Calculated properties

Calculations on a neutral arsenic self-interstitial (As$_{i}$) in La$_{2}$Ir$_{4}$CuAs$_{3}$ [P$\bar{4}$m2] (periodic cell with 30 atoms) with HISS yield a density of electronic states g(E) within roughly 0.4 eV on either side of the Fermi level of 0.288 states/eV per atom.